DFT results

| crystal | symmetry | system | functional | remark | result |
|---|---|---|---|---|---|
| Y12Ni6Pb | Im-3, cubic | - | r2SCAN+rVV10 | the magnetic order is undecided | magnetic moment 0.1 μB per atom |
| Rb2Cu2ZrTe4 | C222, orthorhombic | - | r2SCAN+rVV10 | - | formation energy from the elements -0.9 eV/atom |
| BiGaTe | Pnma, orthorhombic | - | r2SCAN+rVV10 | - | volumetric mass density 7.20 g cm⁻³; energy relative to the most stable decomposition products 24 meV per atom; E_coh per atom 2.95 eV/atom |
| Ta8W56N | I4mm, tetragonal | ISPIN = 1 | r2SCAN | - | average volume per atom 16 Å³ per atom |
| RuCdIn2 | P42/mnm, tetragonal | - | r2SCAN+rVV10 | - | magnetic moment 0.1 μB per atom |
| BaSrSiS4 | Pnma, orthorhombic | - | HSE06 | - | computed minimum direct band gap 4.00 eV; computed electronic band gap Eg with SOC included 4.00 eV; volumetric mass density 3.61 g cm⁻³; energy relative to the most stable decomposition products 34 meV per atom |
| Ra3LaO4 | C2/m, monoclinic | - | r2SCAN | - | computed VBM–CBM gap 0.0 eV |
| Na2MnSnO4 | P2/m, monoclinic | - | r2SCAN+U (on a learned potential's structures, which DFT didn't relax again where its forces were small, with any size correction from that potential's own relaxations) | - | diffusion barrier of interstitial hydrogen along the most favourable path 0.347 eV |
| pseudobrookite-type cobalt dititanate(001) surface | - | - | r2SCAN+U+rVV10 | - | surface energy σ 1.2 J m-2 |
| Y2ZrN | Immm, orthorhombic | - | r2SCAN+rVV10, from the elastic constants | - | longitudinal sound velocity vl (polycrystalline average) 4.83 km s⁻¹; S-wave velocity VS of the polycrystalline aggregate 2.40 km s⁻¹; Debye temperature θD calculated from elastic constants 258 K |
| Fe5Ir3 | Cmmm, orthorhombic | - | the RPA on formation and cohesion (on r2SCAN's orbitals) | - | compound formation energy from RPA total energies -0.15 eV/atom; cohesive energy E_coh from ACFDT-RPA 5.50 eV/atom |
| Bi2GeO5 | Cmc21, orthorhombic | - | r2SCAN | - | bulk modulus K 67 GPa |
| ScHf3 | P63/mmc | - | r2SCAN | - | magnetic moment 0.0 μB per atom |
| Ca3Ir | Pnma, orthorhombic | - | r2SCAN | - | average volume per atom 29 Å³ per atom |
| Ba3Zn2Ga | C2/c | (010) surface | PBEsol | - | workfunction 2.0 eV |
| In31MoO32 | I4mm, tetragonal | - | r2SCAN | - | volumetric mass density 5.95 g cm⁻³; energy relative to the most stable decomposition products 31 meV per atom; E_coh per atom 4.19 eV/atom |